DFT results

formula; space group; system; functional; remark; result
NiCoAl; F4̄3m; (001) in-plane biaxial strain of -2.25%; PBE; -; "density of states within about 0.2 eV of the Fermi energy 1.534 states/eV per atom; ⟨vF⟩ 1.773 10⁵ m/s; spin polarization around the Fermi energy -67.00 %; maximum site-projected spin moment 0.877 Bohr magnetons; elastic strain energy 5.484 meV atom⁻¹; average in-plane stress (tensile positive) -2.547 GPa"
Fe2Co3Pt3; P-4m2; -; PBEsol; -; "cell length a 3.693 Å; c-axis length 7.379 Å; density 14.41 g/cm3; mean NN distance 2.569 Å; smallest first-neighbour distance of iron 2.554 Å; maximum first-shell Fe–neighbour separation r_max 2.668 Å"
SnSb₂Se₂Te₂; R3m; uniaxially strained by +2% along [11̄00]; rev-vdW-DF2; doubtful: the gap is so narrow that the bands may be crossed or inverted; computed direct band gap 0.267 eV
Fe₇CoNi₆; P4/mmm; -; PBEsol; -; "density of states within about 0.4 eV of the Fermi energy 0.961 states/eV per atom; spin polarization around the Fermi energy -18.52 %; maximum site-projected spin moment 2.502 Bohr magnetons"
Cs₂NaCoF₆; Fm3̄m; -; PBE; -; "density of states within about 0.2 eV of the Fermi energy 0.757 states/eV per atom; spin polarization around the Fermi energy -100 %; maximum site-projected spin moment 3.008 Bohr magnetons"
NiAuCu2In2; P-6m2; -; PBE; -; "density 10.21 g/cm3; mean NN distance 2.607 Å; cell length a 4.556 Å; c-axis length 5.542 Å; average Au-site bond length (11 nearest neighbors) 2.870 Å"
TaNbAsP; Imm2; P = 5 GPa; LAK; -; density of states within about 0.2 eV of the Fermi energy 0.144 states/eV per atom
PtCo₂NiB₄; Pm; (100) in-plane biaxial strain of -1%; PBEsol; -; average volume per atom 8.3 Å^3/atom